Simulation summary

We ran rev-vdW-DF2 on an Ag dopant on an Au site (6-fold site) in Au₇InSb₂Sn₂ in Fmmm (1 in 14) and found that its density of states within about 0.4 eV of the Fermi level is 0.444 states/eV per atom.
When Ca2IrB in R3m is calculated with HSE06, the density of states within about 0.4 eV of the Fermi level is 0.464 states/eV per atom.
We ran HSE06 on an Al dopant on a Rh site in L12 Rh₃Ta (16.7% Al) and found that its density of states within about 0.4 eV of the Fermi level is 0.335 states/eV per atom.
When a neutral missing Sc atom in B1 NSc (32-atom cell) is calculated with rev-vdW-DF2 (remark: doubtful: a missing or small moment may come from starting with too little spin, or none), the density of states within about 0.4 eV of the Fermi level is 0.266 states/eV per atom.
When a Pb dopant on a Fe site in L12 Fe₃Pt in Pm3̄m (1 in 24) is calculated with PBEsol, the density of states within about 0.4 eV of the Fermi level is 1.158 states/eV per atom, the spin polarisation near the Fermi level is -25.06 %, the net spin moment of the cell is 60.74 μB and the largest spin moment on one atom is 2.775 μB.
We ran PBEsol on a Co dopant on a Pt site (6-fold site) in Pt₅Sr in P6/mmm (1 in 30) and found that its density of states within about 0.4 eV of the Fermi level is 0.750 states/eV per atom, its spin polarisation near the Fermi level is -9.57 % and its largest spin moment on one atom is 1.730 μB.
We ran vdW-DF2 on a neutral single vacancy in beta-Hg (32-atom cell) and found that its density of states within about 0.4 eV of the Fermi level is 0.193 states/eV per atom.
When Zr substituting for Sr in Sr2PdCu3Sn4 in C222 (1 in 6) is calculated with PBEsol, the density of states within about 0.4 eV of the Fermi level is 0.436 states/eV per atom.
We ran r2SCAN on FeMnNi₃Pd₃ in P4mm and found that its density of states within about 0.4 eV of the Fermi level is 0.550 states/eV per atom, its spin polarisation near the Fermi level is -46.27 % and its largest spin moment on one atom is 3.952 μB.
We ran r2SCAN on a neutral missing F atom (next to 1 Ag) in Ag₂BiF₈Sr in P1̄ (36-atom cell) and found that its density of states within about 0.4 eV of the Fermi level is 0.500 states/eV per atom.
We ran TASK on a neutral Ir vacancy in Y2IrNiB2N2 in P-4m2 (32-atom cell) and found that its density of states within about 0.4 eV of the Fermi level is 0.273 states/eV per atom.
We ran LDA on GeSi₂Ti₂V in Cmmm and found that its density of states within about 0.4 eV of the Fermi level is 0.691 states/eV per atom.
We ran HSE06 on HfSi₂Ta₃ in Fmm2 and found that its density of states within about 0.4 eV of the Fermi level is 0.439 states/eV per atom.
We ran PBEsol on P substituting for S (4-fold site) in Sc3S4 in Cmmm (12.5% P) and found that its density of states within about 0.4 eV of the Fermi level is 0.186 states/eV per atom.
When AuLi₂Sn₂ in Fddd is calculated with r2SCAN+SOC, the density of states within about 0.4 eV of the Fermi level is 0.242 states/eV per atom.
When an Al dopant on a Zn site (4-fold site) in GaPt₄Sr₂Zn₃ in C222 (1 in 9) is calculated with HSE03, the density of states within about 0.4 eV of the Fermi level is 0.305 states/eV per atom.
When a neutral missing Zn atom (site 2 of 3) in Ba₄PdZn₃ in Pmm2 (32-atom cell) is calculated with WC, the density of states within about 0.4 eV of the Fermi level is 0.782 states/eV per atom.
When the neutral Zr self-interstitial in InZr₇ in Fm3̄m (32-atom cell) is calculated with HSE06, the density of states within about 0.4 eV of the Fermi level is 0.983 states/eV per atom.
We ran HISS on GeNi₂ in P6₃/mmc and found that its density of states within about 0.4 eV of the Fermi level is 0.361 states/eV per atom.
We ran vdW-DF2 on φ-AgIn₂ and found that its density of states within about 0.4 eV of the Fermi level is 0.403 states/eV per atom.
We ran HSE06+D3(BJ) on a neutral missing Se atom (site 1 of 9) in HfPt₄Se₉Te in P3m1 (45-atom cell) and found that its density of states within about 0.4 eV of the Fermi level is 0.158 states/eV per atom.
We ran r2SCAN on a Ge dopant on a Ti site in B1 CTi (1 in 16) and found that its density of states within about 0.4 eV of the Fermi level is 0.149 states/eV per atom.
We ran r2SCAN on ordered Sn₀.₇₅Si₀.₇₅Ge₀.₅C in Cm and found that its density of states within about 0.4 eV of the Fermi level is 0.119 states/eV per atom.
When Mg₅Ta₄ in I4/mmm is calculated with PBEsol, the density of states within about 0.4 eV of the Fermi level is 0.584 states/eV per atom, the shear modulus (Hill average) is 50.88 GPa, the Young's modulus (Hill average) is 126.5 GPa, the elastic constant C11 is 107.8 GPa, the elastic constant C12 is 64.51 GPa and the elastic constant C13 is 64.55 GPa.
We ran PBEsol on a neutral Pd vacancy (7-fold site) in CaPd3Ge2 in P63/mmc (36-atom cell) and found that its density of states within about 0.4 eV of the Fermi level is 0.434 states/eV per atom.
When a neutral missing Se atom (site 3 of 7) in Mo₃Se₇TaTe in Cm (24-atom cell) is calculated with rev-vdW-DF2, the density of states within about 0.4 eV of the Fermi level is 0.267 states/eV per atom.
We ran r2SCAN+rVV10 on a neutral Cr vacancy in V2MoCr in P4/mmm (32-atom cell) and found that its density of states within about 0.4 eV of the Fermi level is 0.925 states/eV per atom.
We ran HSE06 on a neutral He interstitial in NiCu3 in C2/m (32-atom cell) and found that its density of states within about 0.4 eV of the Fermi level is 0.243 states/eV per atom.
When Ag₄Cu₄O₅P in C2 (far pair) is calculated with r2SCAN+D3(BJ)-ATM (remark: doubtful: the cells may be in different spin or electronic states, so their differences needn't come from the stated change), the density of states within about 0.4 eV of the Fermi level is 0.280 states/eV per atom and the interaction energy of the pair (negative for attraction) is -0.722 eV.
We ran AM05 on Ba₂GaPd₄Sb₃ in P4̄m2 and found that its density of states within about 0.4 eV of the Fermi level is 0.552 states/eV per atom.
We ran MS-B86bl on a Mn dopant on a Ta site in HfNb₆Ta in Amm2 (16.7% Mn) and found that its density of states within about 0.4 eV of the Fermi level is 1.334 states/eV per atom.
We ran r2SCAN on a Tl dopant on an Al site in AlAu in Pnma (12.5% Tl) and found that its density of states within about 0.4 eV of the Fermi level is 0.225 states/eV per atom.